[GFN1-xTB (tight binding)] spinel MgGa2O4 (Fd-3m), +1% isotropic strain within the (001) plane: volume = 11 Å³ per atom
[PBE] cubic NiAu2Sn (F-43m): volume = 17 Å³ per atom
[PBE] orthorhombic Ba2TiSnO6 (Pmm2): volume = 14 Å³ per atom
[WC] CdMgSSe (P3m1): volume = 25 Å³ per atom